We ran ωB97M-V//ωB97X-D3(BJ) on the unimolecular decomposition of H<sub>3</sub>PO<sub>3</sub>(g) to HOPHO<sub>2</sub>(g) and H(g) (parent molecule: phosphonic acid) (remark: not checked against measurements) and found that its bond dissociation energy at 0 K is 4.90 eV. We ran B2GP-PLYP-D3(BJ)//ωB97X-D3(BJ) on the gas-phase dissociation Bi(OH)2 → Bi(OH) + OH (remark: not checked against measurements) and found that its bond dissociation energy at 0 K is 2.72 eV. When the gas-phase dissociation SiCl3(NEtMe) → SiCl2(NEtMe) + Cl is calculated with PBE0-D3(BJ)//ωB97X-D3(BJ) (remark: not checked against measurements), the bond dissociation energy at 0 K is 4.61 eV. We ran CCSD(T)//ωB97X-D3(BJ) on the gas-phase dissociation SiHEt3 → SiEt3 + H (remark: not checked against measurements) and found that its bond dissociation energy at 0 K is 4.00 eV. We ran ωB97M-V//ωB97X-D3(BJ) on the gas-phase dissociation NbO(OMe)2 → NbO(OMe) + OCH3 (remark: not checked against measurements) and found that its bond dissociation energy at 0 K is 4.85 eV. We ran B2GP-PLYP-D3(BJ)//ωB97X-D3(BJ) on the gas-phase dissociation AlH(NCO) → Al(NCO) + H (remark: not checked against measurements) and found that its bond dissociation energy at 0 K is 1.55 eV. We ran ωB97M-V//ωB97X-D3(BJ) on the gas-phase dissociation FeF2(CO) → FeF2 + CO (remark: not checked against measurements) and found that its bond dissociation energy at 0 K is 0.41 eV. When vapor-phase Rh(OH)<sub>2</sub> splitting into neutral Rh(OH) and OH fragments is calculated with PBE0-D3(BJ)//ωB97X-D3(BJ) (remark: not checked against measurements), the bond dissociation energy at 0 K is 3.31 eV. We ran r²SCAN-D4//ωB97X-D3(BJ) on the gas-phase dissociation ZrOBr → ZrBr + O (remark: not checked against measurements; a ground state's spin is unsure) and found that its bond dissociation energy at 0 K is 7.82 eV. We ran r²SCAN-D4//ωB97X-D3(BJ) on the gas-phase dissociation SnMe2(CF3) → SnMe(CF3) + CH3 (remark: not checked against measurements) and found that its bond dissociation energy at 0 K is 1.56 eV. When the gas-phase dissociation TiCp(NH2) → TiCp + NH2 is calculated with CCSD(T)//ωB97X-D3(BJ) (remark: not checked against measurements; a ground state's spin is unsure), the bond dissociation energy at 0 K is 4.34 eV. We ran r²SCAN-D4//ωB97X-D3(BJ) on the gas-phase dissociation CuCl(CNMe) → Cu(CNMe) + Cl (CNMe: methyl isocyanide) (remark: not checked against measurements) and found that its bond dissociation energy at 0 K is 5.30 eV. We ran CCSD(T)//ωB97X-D3(BJ) on the gas-phase dissociation InMe(nPr) → In(nPr) + CH3 (remark: not checked against measurements) and found that its bond dissociation energy at 0 K is 1.10 eV. We ran CCSD(T)//ωB97X-D3(BJ) on the gas-phase dissociation YMeCl2 → YMeCl + Cl (remark: not checked against measurements) and found that its bond dissociation energy at 0 K is 5.36 eV. We ran CCSD(T)//ωB97X-D3(BJ) on the unimolecular gas-phase decomposition of Ni(N<sub>2</sub>) to Ni + N<sub>2</sub> (remark: not checked against measurements; some of this molecule's thresholds have a large triples correction) and found that its bond dissociation energy at 0 K is 0.93 eV. When the gas-phase dissociation Si(nPr)Cl2 → SiCl2 + nPr is calculated with B2GP-PLYP-D3(BJ)//ωB97X-D3(BJ) (remark: not checked against measurements), the bond dissociation energy at 0 K is 1.94 eV. We ran B2GP-PLYP-D3(BJ)//ωB97X-D3(BJ) on the unimolecular decomposition of CoOI(g) to CoI(g) and O(g) (remark: not checked against measurements) and found that its bond dissociation energy at 0 K is 4.05 eV. We ran CCSD(T)//ωB97X-D3(BJ) on the gas-phase dissociation SbHMe → SbH + CH3 (remark: not checked against measurements) and found that its bond dissociation energy at 0 K is 2.14 eV. When the gas-phase dissociation SiHMe → SiH + CH3 is calculated with PBE0-D3(BJ)//ωB97X-D3(BJ) (remark: not checked against measurements), the bond dissociation energy at 0 K is 3.05 eV. We ran ωB97M-V//ωB97X-D3(BJ) on the unimolecular gas-phase decomposition of Ir(PH<sub>3</sub>) to Ir + PH<sub>3</sub> (remark: not checked against measurements; includes a large, rough spin-orbit shift) and found that its bond dissociation energy at 0 K is 1.95 eV. When the gas-phase dissociation Si(NH2)3 → Si(NH2)2 + NH2 is calculated with PBE0-D3(BJ)//ωB97X-D3(BJ) (remark: not checked against measurements), the bond dissociation energy at 0 K is 2.48 eV. We ran CCSD(T)//ωB97X-D3(BJ) on the unimolecular decomposition of ReO<sub>2</sub>Cl(g) to ReO<sub>2</sub>(g) and Cl(g) (remark: not checked against measurements; some of this molecule's thresholds have a large triples correction) and found that its bond dissociation energy at 0 K is 4.77 eV. We ran PBE0-D3(BJ)//ωB97X-D3(BJ) on the gas-phase dissociation InF3(SMe2) → InF2(SMe2) + F (remark: not checked against measurements) and found that its bond dissociation energy at 0 K is 4.55 eV. When the gas-phase dissociation TiCl4(SMe2) → TiCl4 + Me2S is calculated with B2GP-PLYP-D3(BJ)//ωB97X-D3(BJ) (remark: not checked against measurements), the bond dissociation energy at 0 K is 0.60 eV. We ran ωB97M-V//ωB97X-D3(BJ) on the gas-phase dissociation ZnMe(OPh) → Zn(OPh) + CH3 (remark: not checked against measurements) and found that its bond dissociation energy at 0 K is 3.28 eV. We ran PBE0-D3(BJ)//ωB97X-D3(BJ) on the unimolecular decomposition of PtOBr<sub>2</sub>(g) to PtOBr(g) and Br(g) (remark: not checked against measurements; includes a large, rough spin-orbit shift; a ground state's spin is unsure) and found that its bond dissociation energy at 0 K is 1.87 eV. When vapor-phase RuF(CO)<sub>4</sub> splitting into neutral RuF(CO)<sub>3</sub> and CO fragments is calculated with B2GP-PLYP-D3(BJ)//ωB97X-D3(BJ) (remark: not checked against measurements), the bond dissociation energy at 0 K is 1.08 eV. We ran PBE0-D3(BJ)//ωB97X-D3(BJ) on the gas-phase dissociation SnF2Cl → SnF2 + Cl (remark: not checked against measurements) and found that its bond dissociation energy at 0 K is 1.65 eV. We ran B2GP-PLYP-D3(BJ)//ωB97X-D3(BJ) on the gas-phase dissociation ZrF(NMe2) → ZrF + NMe2 (remark: not checked against measurements; a ground state's spin is unsure; spin-contaminated) and found that its bond dissociation energy at 0 K is 3.91 eV. We ran PBE0-D3(BJ)//ωB97X-D3(BJ) on the gas-phase dissociation GeMe2(CF3) → GeMe(CF3) + CH3 (remark: not checked against measurements) and found that its bond dissociation energy at 0 K is 2.12 eV. When the gas-phase dissociation MePO3H2 → CH3P(O)OH + OH (parent molecule: methylphosphonic acid) is calculated with PBE0-D3(BJ)//ωB97X-D3(BJ) (remark: not checked against measurements), the bond dissociation energy at 0 K is 4.92 eV. We ran r²SCAN-D4//ωB97X-D3(BJ) on the gas-phase dissociation HNsBu2 → CH3CHNHCH(CH3)CH2CH3 + C2H5 (parent molecule: di-sec-butylamine) (remark: not checked against measurements) and found that its bond dissociation energy at 0 K is 2.92 eV.